DFT results

1. Ni8In2Bi in P4/mmm, neutral In vacancy, 44-atom cell, from the pure elements: r2SCAN+rVV10 energy of formation 2.5 eV
2. WNbHfC3 in P3m1, scandium dopant on a hafnium site (ScHf), 1 in 4: DFT (LDA) (remark: doubtful: the cells may differ in a second way, such as a distortion that only some of them made, so their differences needn't come from the stated change) substitutional energy -0.1 eV
3. CaGe2As2 in R-3m, sheet, 1 layer: DFT (LDA) valence band maximum below the vacuum level 4.6 eV
4. Al2TaTi3N2 in P3m1, neutral antisite tantalum on the titanium sublattice (TaTi) (site 2 of 3), 32-atom cell: DFT-r2SCAN DOS within ~0.4 eV of EF 0.384 states/eV per atom
5. ordered BiSbS1.5Se1.5, atomically thin sheet: DFT-PBEsol (remark: doubtful) electron affinity χ 4.7 eV
6. Al2SrTe4 in I422, neutral strontium vacancy defect (VSr), 28-atom cell: DFT-r2SCAN mean outward relaxation of the nearest neighbours around the defect -0.008 Å, displacement d_max of the most displaced host atom 0.099 Å
7. MoW2Nb in Fm-3m, (110)-oriented surface, 9.0 Å film: MACE-MPA-0 (machine-learned potential) surface energy γ 3.0 J/m²
8. Cr3Nb2Si in P6_3/mmc: r2SCAN+rVV10 DOS within ~0.4 eV of EF 0.513 states/eV per atom